DFT results

We ran r2SCAN ΔSCF on r2SCAN+rVV10 geometries on a C atom (in C2H6InO3; bonded to 3 H and O) of the adsorbed product of the step O-InMe2* + O3 → O-InMe(OOOMe)* (earlier: InMe3 binds at O-H and loses Me as CH4) on SiO2(101) (α-cristobalite, single SiOH: 4.9 nm⁻²) (adsorbate coverage of 0.61 per nm²) (remark: its lab check passed, but had no case like this; the product may have lower forms) and found that its core-level C 1s binding energy (from the vacuum level of the adsorbate-free surface, calibrated to one measured line) is 292.07 eV.